Compound  Theory  Remark  Result
rhombohedral Al2O3(0001)/RuGa2(001) heterostructure  r2SCAN+rVV10 with HSE06 band edges  -  valence band step from RuGa2 to Al2O3 -4.01 eV; conduction band step from RuGa2 to Al2O3 3.60 eV
Fm-3m SrS(100) on P-3m1 SrZn2As2(10-11)  r2SCAN+rVV10 with HSE06 band edges  -  valence band step from SrZn2As2 to SrS -2.12 eV; conduction band step from SrZn2As2 to SrS 0.207 eV
zinc-blende BN(110) covered by cubic TaN(100)  r2SCAN+rVV10 with HSE06 band edges  this method failed a lab check: a barrier's change between two metals on one substrate  n-SBH 3.42 eV; p-SBH 2.38 eV
Ir(001) on top of Pb-terminated tetragonal perovskite-type PbTiO3(100)  r2SCAN+rVV10 with HSE06 band edges  -  n-SBH 1.63 eV
In0.75Ga0.25As/GaAs0.4375Sb0.5625 on AlAs0.25Sb0.75(001)  HSE06 + SOC  -  conduction band step from In0.75Ga0.25As to GaAs0.4375Sb0.5625 0.498 eV; valence band step from GaAs0.4375Sb0.5625 to In0.75Ga0.25As -0.417 eV; theoretical E_g(In0.75Ga0.25As) 0.319 eV; theoretical E_g(GaAs0.4375Sb0.5625) 0.400 eV
AgBr(100)/CuScO2(11-20) heterostructure  r2SCAN+rVV10 with HSE06 band edges  -  valence band step from CuScO2 to AgBr -0.193 eV; conduction band step from CuScO2 to AgBr -1.90 eV
monolayer MoSe2 on VTe2  r2SCAN+rVV10 with HSE06 band edges  this method failed a lab check: a barrier's change between two contacts, against spectra  n-SBH 1.04 eV; p-SBH 0.768 eV
P41212 SiO2(100) on Imma Zn2SnO4(010) [spinel (110)]  r2SCAN+rVV10 with HSE06 band edges  -  valence band step from Zn2SnO4 to SiO2 -2.74 eV; conduction band step from Zn2SnO4 to SiO2 2.00 eV
WSe2(0001)/CsO(010) heterostructure  r2SCAN+rVV10 with HSE06 band edges  -  valence band step from CsO to WSe2 -0.299 eV; conduction band step from CsO to WSe2 -2.11 eV
Na3P(10-10) covered by Au(111)  r2SCAN+rVV10 with HSE06 band edges  this method failed a lab check: a barrier's change between two metals on one substrate  n-SBH 0.468 eV; p-SBH 0.690 eV
MoxW1−xTe2 (x = 0.75)/ZrS2 van der Waals heterostructure  r2SCAN+rVV10 with HSE06 band edges  unreliable, as it has next to no gap  conduction band step from ZrS2 to Mo0.75W0.25Te2 1.17 eV
Ag3PSe4(010)/ThO2(111) heterostructure  r2SCAN+rVV10 with HSE06 band edges  -  valence band step from ThO2 to Ag3PSe4 2.13 eV; conduction band step from ThO2 to Ag3PSe4 -2.57 eV